Simulation summary

Crystal; Case; Method; Remark; Binding energy to the surface (negative if bound) [eV]
CoCp(CO)2 adsorbed on GaN(0001), with NH2 on three in four of the top Ga atoms and NH3 on the rest; intact molecule, surface coverage 0.95 nm^-2; HSE06-D3//r²SCAN+rVV10; "not checked against measurements; the slab has an unscreened polarization field"; -0.61